First-principles data

Within r²SCAN+D3, melt-quenched amorphous GeSiTe (atomic ratio Ge:Si:Te = 18:17:65) (remark: a learned potential made the glass) is found to have a formation energy of 0.039 eV/atom.
amorphous As39Ge13S48 was studied in r²SCAN+D3 (remark: a learned potential made the glass), where its formation energy equals -0.104 eV/atom.
amorphous Al59Y35Si6 oxide was studied in r2SCAN meta-GGA (remark: a learned potential made the glass), where its formation energy equals -3.359 eV/atom.
Within r2SCAN meta-GGA, melt-quenched amorphous Sr21.4Si14.8Ta4.9O50.1N8.8 (remark: a learned potential made the glass) is found to have a formation energy of -2.857 eV/atom.
amorphous Ge34Si10Se39.2Te16.8 was studied in r²SCAN+D3 (remark: a learned potential made the glass), where its formation energy equals -0.141 eV/atom.
melt-quenched amorphous Si20.9Y8.2Ta2.7Ti2.4O65.8 was studied in r2SCAN meta-GGA (remark: a learned potential made the glass), where its formation energy equals -3.119 eV/atom.
Within r2SCAN meta-GGA, melt-quenched amorphous Si18.4Y15.7La4.2O51.1N10.5 (remark: a learned potential made the glass) is found to have a formation energy of -3.047 eV/atom.
melt-quenched amorphous Si20.8Y15.1O64.2 was studied in r2SCAN meta-GGA (remark: a learned potential made the glass), where its formation energy equals -3.282 eV/atom.
melt-quenched amorphous Al21.9Si17.9O43.4N16.9 was studied in r2SCAN meta-GGA (remark: a learned potential made the glass), where its formation energy equals -2.436 eV/atom.
Within r2SCAN meta-GGA, melt-quenched amorphous Ta12.7Si12.4Y3.8Ti2.9O68.2 (remark: a learned potential made the glass) is found to have a formation energy of -3.047 eV/atom.
Within r2SCAN meta-GGA, amorphous Si64Ta36 oxide (remark: a learned potential made the glass) is found to have a formation energy of -2.923 eV/atom.
melt-quenched amorphous GeSbSe (atomic ratio Ge:Sb:Se = 16:17:67) was studied in r²SCAN+D3 (remark: a learned potential made the glass), where its formation energy equals -0.172 eV/atom.
Within r2SCAN meta-GGA, amorphous Si36Ta35La29 oxynitride with 23% N (remark: a learned potential made the glass) is found to have a formation energy of -2.701 eV/atom.
Within r²SCAN+D3, amorphous As35Si9Te43.7S12.3 (remark: a learned potential made the glass) is found to have a formation energy of -0.012 eV/atom.
Within r²SCAN+D3, melt-quenched amorphous GeSeS (atomic ratio Ge:Se:S = 20:26.4:53.6) (remark: a learned potential made the glass) is found to have a formation energy of -0.125 eV/atom.
melt-quenched amorphous GeSe (atomic ratio Ge:Se = 22:78) was studied in r²SCAN+D3 (remark: a learned potential made the glass), where its formation energy equals -0.104 eV/atom.
Within r2SCAN meta-GGA, melt-quenched amorphous Al23.5Si15.3La2.5O37N21.7 (remark: a learned potential made the glass) is found to have a formation energy of -2.345 eV/atom.
Within r²SCAN+D3, melt-quenched amorphous GeAsSbTe (atomic ratio Ge:As:Sb:Te = 10:15:10:65) (remark: a learned potential made the glass) is found to have a formation energy of 0.063 eV/atom.
Within r²SCAN+D3, melt-quenched amorphous SiAsSeS (atomic ratio Si:As:Se:S = 14:39:18.3:28.7) (remark: a learned potential made the glass) is found to have a formation energy of -0.208 eV/atom.
amorphous Si61Al39 oxide was studied in r2SCAN meta-GGA (remark: a learned potential made the glass), where its formation energy equals -2.966 eV/atom.
Within r²SCAN+D3, melt-quenched amorphous AsTeSe (atomic ratio As:Te:Se = 27:64.2:8.8) (remark: a learned potential made the glass) is found to have a formation energy of 0.100 eV/atom.
Within r²SCAN+D3, melt-quenched amorphous GeSiSbSe (atomic ratio Ge:Si:Sb:Se = 17:15:24:44) (remark: a learned potential made the glass) is found to have a formation energy of -0.149 eV/atom.
Within r2SCAN meta-GGA, melt-quenched amorphous Al18.8Si16Sr5.2O49.2N10.8 (remark: a learned potential made the glass) is found to have a formation energy of -2.708 eV/atom.
melt-quenched amorphous Si23.6Mg18.6O41.6N16.2 was studied in r2SCAN meta-GGA (remark: a learned potential made the glass), where its formation energy equals -2.356 eV/atom.
Within r2SCAN meta-GGA, melt-quenched amorphous Si19.8Al10.5Y5.8O64 (remark: a learned potential made the glass) is found to have a formation energy of -3.095 eV/atom.
melt-quenched amorphous Si22.2Sc9.3La7.4O44.6N16.5 was studied in r2SCAN meta-GGA (remark: a learned potential made the glass), where its formation energy equals -2.717 eV/atom.
Within r2SCAN meta-GGA, amorphous Al45La44Si11 oxide (remark: a learned potential made the glass) is found to have a formation energy of -3.384 eV/atom.
Within r2SCAN meta-GGA, melt-quenched amorphous Al25.7Sc11.5Si2.4O60.5 (remark: a learned potential made the glass) is found to have a formation energy of -3.269 eV/atom.
Within r2SCAN meta-GGA, amorphous Si75Y19Al6 oxide (remark: a learned potential made the glass) is found to have a formation energy of -3.072 eV/atom.
Within r²SCAN+D3, amorphous As40Te48.6S11.4 (remark: a learned potential made the glass) is found to have a formation energy of 0.079 eV/atom.
a-Ga11As9S80 was studied in r²SCAN+D3 (remark: a learned potential made the glass), where its formation energy equals -0.127 eV/atom.
amorphous Si61Al31Sc8 oxide was studied in r2SCAN meta-GGA (remark: a learned potential made the glass), where its formation energy equals -3.010 eV/atom.